{"compound": "cubic calcium fluoride (CaF2)", "space_group": "Fm-3m", "system": "P-for-Ca substitution", "method": "DD-RSH-CAM", "remark": "this charge state isn't settled", "r_min(P–F), charge state q = +3 [angstrom]": 1.55, "Δr(P) from the lattice site, q = +3 [angstrom]": 0.61, "r_min(P–F), charge state q = +1 [angstrom]": 1.70, "Δr(P) from the lattice site, q = +1 [angstrom]": 0.58, "r_min(P–F), charge state q = 0 [angstrom]": 1.64, "Δr(P) from the lattice site, q = 0 [angstrom]": 0.37}